First-principles data

Mn₃AlC [Pm3̄m, no. 221]
functional: RPBE
cell volume per atom: 11.2 Å3/atom